Computed values

compound & symmetry & system & functional & remark & result \\
\hline
wurtzite AlN with Mg on 16.7% of the cation sites and Ti on 16.7% of the cation sites & - & stress-free, one quasi-random Al32Mg8Ti8N48 cell, single domain & r2SCAN+rVV10 & - & e33 (clamped-ion) -0.55 C m⁻²; internal-strain term of e33 2.45 C m⁻²; clamped-ion elastic modulus C33 399 GPa \\
LaNi$_{9}$Si$_{2}$ & I4$_{1}$/amd & structure optimized with r2SCAN & PBEsol + Boltzmann transport with a constant mean free path & not checked against measurements & transverse Lorentz-force magnetoresistance Δρ/ρ (mean over three axes, B × MFP = 100 T nm) 3.2 %; transverse Lorentz-force magnetoresistance Δρ/ρ (mean over three axes, B × MFP = 1000 T nm) 63 %; orbital Δρ$_{∥}$/ρ$_{0}$ averaged over three axes at Bℓ = 100 T·nm 1.2 %; orbital Δρ$_{∥}$/ρ$_{0}$ averaged over three axes at Bℓ = 1000 T·nm 17 % \\
amorphous HfO$_{2}$ surface bearing 6.7 OH groups per nm² & - & reaction O-H* + Hf(MeCp)2Me(OMe) → O-Hf(MeCp)2(OMe)* + CH4 (Hf(MeCp)2Me(OMe) = methoxo(methyl)bis(methylcyclopentadienyl)hafnium) at a full inhibitor layer of (dimethylamino)trimethylsilane (bound by SiMe3(NMe2) + H* → SiC3H9* + C2H7N; 2.5 per nm²), less one molecule per cell,, surface cell area 1.19 nm² & r2SCAN+rVV10 & a spectator ligand has slipped on or left its metal; an unconfirmed saddle; one patch of a glass that a learned potential made & reacting H–C bond distance at the saddle point 1.46 Å; reacting Hf–O bond distance at the saddle point 2.19 Å; reacting O–H bond distance at the saddle point 1.17 Å; reacting Hf–C bond distance at the saddle point 2.51 Å \\
SiCl(CH$_{3}$)$_{3}$ adsorbed on the Cu(111) surface & - & - & rev-vdW-DF2 & - & r$_{max}$(C–Si), adsorbate-internal bonds 1.87 Å; r(Si–Cl) within the adsorbate 2.13 Å \\
bare monoclinic ZrO2(-111) & - & surface O atom (bonded to 2 Zr, and to Si of the adsorbate; 0.1 Å above the adsorbate-free surface's top heavy atom) beside reacted Si2H6 (split into SiH3 (on O) and SiH3 (on Zr)), coverage 0.75 per nm² & PBEsol ΔSCF on r2SCAN+rVV10 geometries & its lab check passed, but had no case like this; other products may be lower & E$_{B}$(O 1s) (adsorbate-free surface E$_{vac}$ = 0, calibrated to one experimental line) 536.10 eV; O 1s binding energy shift relative to the substrate peak 0.77 eV \\
the reaction Ir(CH2CHCH2)(CO)3* → Ir(CO)3* + CH2CHCH2* on Ir(111) & - & - & RPBE//rev-vdW-DF2 & a bond is so stretched that an adsorbate may be little more than its pieces; a ligand is bound by another atom than usual; it probably has a faster way to split & E$_{a}$ from the adsorbed reactant 0.96 eV \\
H-terminated Si(100)-(2×1) (one H per dimer atom) & - & etch step (*Si)2(*SiH)SiF + HF(g) → (*Si)2SiF2 + *SiH2 (HF breaking the Si-Si dimer bond; doped with As; As in place of a subsurface Si, two bonds from the site), cell area 1.18 nm² & r2SCAN+rVV10 & a state is metallic, and so sensitive to the k-mesh & change in surface-normal dipole per cell at the TS vs. the pre-reaction surface (outward positive) 0.09 e Å; q$_{Hirshfeld}$(reacting F, TS) -0.09 e; q$_{Hirshfeld}$(reacting H, TS) 0.10 e \\
Si$_{22}$C$_{22}$O$_{33}$H$_{66}$ supercell representing low-k OSG (SiCOH) with one terminal methyl per Si & - & reaction Si-CH3 + H2O → Si-OH + CH4 of one molecule with one Si-CH3 bond, one bond chosen as representative, 1.84 Å long, coordination 3 O + 1 C at the attacked Si and 3 H + 1 Si at the leaving C, angles to the bond at that C 111°, 111°, 111° & r2SCAN on r2SCAN+rVV10 geometries & barely checked against measurements; the glass is a bond-switching model; probably about 0.2 eV too low, to judge by coupled cluster on molecules & barrier height ΔE‡ relative to the infinitely separated molecule and glass 1.94 eV; reaction barrier measured from the molecule's most stable state beside the bond 2.35 eV \\
Pca2_1 ZrO$_{2}$:(Y,Ge) with 6.25% Y and 3.12% Ge on the cation sublattice and 1.56% charge-compensating V_O on the O sublattice & - & zero stress, single Zr$_{29}$Y$_{2}$GeO$_{63}$ SQS, single domain, axis 1 ∥ long axis, axis 3 ∥ P (fluorite reference) & DFT-r2SCAN & not checked against measurements & C$_{44}$ 70 GPa; C$_{55}$ 62 GPa; C$_{66}$ 99 GPa \\
bond-breaking step that turns adsorbed CH$_{3}$CH(CH$_{3}$)NCHCHNC(CH)CH$_{3}$ into adsorbed CH$_{3}$CH(CH$_{3}$)NCCHNC(CH)CH$_{3}$ plus hydrogen adatom on Al/Co-terminated CoAl(110) & - & - & r2SCAN+rVV10//rev-vdW-DF2 & not checked against measurements; the program warned about an electronic state; the slab's lower magnetic state isn't used & Δ$_{r}$E for separately adsorbed species -0.56 eV \\
gas-phase dissociative ionization e⁻ + Zr(vinyl)(OMe)3 → Zr(vinyl)(OMe)2 + OCH3⁺ (rearranged) + 2 e⁻ & - & - & B2GP-PLYP-D3(BJ)//ωB97X-D3(BJ) & not checked against measurements & thermodynamic threshold energy at 0 K 12.21 eV \\
IGZO (InGaZnO$_{4}$) & P2/m & nitrogen–vacancy defect pair (N$_{O}$–V$_{O}$), Ga and Zn ordered in rows, charge 0, spin 1/2, on the O site with 2 Ga and 2 Zn at a mean 1.99 Å and the O site with 2 Ga and 2 Zn at a mean 2.03 Å, about C1 symmetry, nucleus: In with 6 O at 2.14 to 2.22 Å, 3.6 Å from the atom with the most spin & PBEsol on HSE06 geometries & this charge is never the stable one; the isotropic part lacks core polarization & Fermi contact hyperfine parameter a of ¹¹⁵In 106 MHz; b(¹¹⁵In) (A∥ = a + 2b) 1.72 MHz \\
methylated amorphous SiO2 (a model of SiOCH), with 2.8 Si-CH3 and 1.4 OH per nm² & - & bis(acetylacetonato)dicarbonylruthenium adsorbed, 1.45 nm² cell, gas at 10 Pa & transition-state theory on r2SCAN+rVV10 & not checked against measurements; one patch of a glass that a learned potential made; the slab may have a lower form & log10 θ$_{eq}$ of the intact molecule at 250 °C, neglecting reactions -6.3 \\
the gas-phase dissociative electron attachment e⁻ + GaMe(OAc) → GaMe + OAc⁻ & - & - & r2SCAN-D4//ωB97X-D3(BJ) & not checked against measurements & thermodynamic threshold energy at 0 K 0.16 eV \\
wurtzite GaN & P63mc & Au on Ga's site, net spin 3 μB at charge +1 and 2 μB at charge 0 & DD-r2SCAN & - & ΔQ (+1/0) 2.79 amu^½ Å; maximum atomic displacement between charge states +1 and 0 0.17 Å \\
β-Si$_{3}$N$_{4}$(0001) terminated with 6.0 NH$_{2}$ and 6.0 NH groups per nm² & - & reaction N-TaCl4* + NH3 → N-TaCl3(NH2)* + HCl (co-reactant's ligand exchange; following N-H* + TaCl5 → N-TaCl4* + HCl; the grafted Ta is bonded to one N of the surface; one surface proton has also moved), 1.50 nm² supercell & RPBE//r2SCAN+rVV10 & not checked against measurements & adsorption energy before reaction (negative if bound) -0.39 eV; overall reaction energy at the best site found, separated reactants to separated products 0.84 eV \\